Calculated properties

With HSE06, we obtain for oxygen vacancy with incorporated hydrogen near the interface between amorphous Al$_{2}$O$_{3}$ and the amorphous InGa$_{3}$Zn$_{2}$O$_{8}$ beneath it (z = 0.3 Å into amorphous InGa$_{3}$Zn$_{2}$O$_{8}$, with z = 0 at interface 1) (remark: one site in one model; shallow levels aren't counted; the passivant doesn't stay bonded at the defect; includes a wider rearrangement of the stack; its depth differs with its charge) a stable charge across the gap of amorphous InGa3Zn2O8 of 3 e.

With TASK, we obtain for O-deficient site (V_O) with 2 H added, close to the a-HfO$_{2}$/a-InGa$_{3}$Zn$_{2}$O$_{8}$ interface (z = 2.0 Å into amorphous HfO$_{2}$, with z = 0 at interface 1) (remark: one site in one model; shallow levels aren't counted; the passivant doesn't stay bonded at the defect; includes a wider rearrangement of the stack) a stable charge across the gap of amorphous InGa3Zn2O8 of 4 e.